Simulation summary

Within r²SCAN+rVV10, Mn3Fe (Pmmm, No. 47) is found to have a net spin moment of 1.4 Bohr magnetons per atom.

Within PBE0, pyrochlore Dy2Pt2O7 (remark: 4f moments left out) is found to have a net spin moment of 0.0 Bohr magnetons per atom.

Within DFT-r2SCAN, NaHg2In2 (I4/mmm) is found to have an E_f of -0.1 eV/atom.

Within DFT-r2SCAN, the (111) surface of Mg2Si (Fm-3m) is found to have a surface energy γ of 0.7 J/m2.

Within TASK, LaAgTe2 (P21/c, No. 14) is found to have a TASK-calculated energy separation between the lowest direct gap and the fundamental gap of 0.00 eV.

Within DFT-r2SCAN, Ag2CdSiTe2Se2 (C2, No. 5) is found to have a bulk modulus B0 of 46 GPa.

Zr5Sn3P (P63/mcm, No. 193) was studied in DFT-r2SCAN, where its G-modulus equals 77 GPa and its elastic modulus equals 189 GPa.

Within r²SCAN+rVV10, bismuth manganite (Pnma, No. 62) is found to have a width of the spectral range with hyperbolic behavior of 0.00 eV, a C* value in CIELAB colour space of 8, a CIE L* of 49, a color coordinate a* of 0.00, a b* of -8 and a lowest of the three principal plasma energies of 2.64 eV.

FeAlTeO6 (10-13) (P-31c, No. 163) was studied in r²SCAN+U (remark: may be polar), where its surface energy γ equals 1.3 J/m2.

Within r²SCAN+rVV10, Zr2RhCu (110) (Fm-3m, No. 225) is found to have a surface energy γ of 1.8 J/m2.

Within DFT-r2SCAN, the (10-10) surface of AlZr4N3 (P63/mmc) is found to have a surface energy γ of 1.8 J/m2.

Ag2ZnSiS4 (Pc) was studied in DFT-HSE06, where its calculated minimum vertical gap between the valence and conduction bands equals 3.07 eV. When it is measured, the band gap is 3.28 eV (monoclinic, direct).